Simulation summary

| Formula | Symmetry | System | Theory | Quadrupole coupling eQVzz/h of ¹⁷O [MHz] | Net spin on the atom (in its Voronoi cell) [electrons] |
|---|---|---|---|---|---|
| monoclinic HfO2 | P21/c | Os on Hf's site, charge +3, spin 1/2, about C1 symmetry, nucleus: O with 1 Os at 1.94 Å and 3 Hf at 2.27 to 2.43 Å, 1.94 Å from the atom with the most spin | r²SCAN on HSE06 geometries | -6.33 | 0.083 |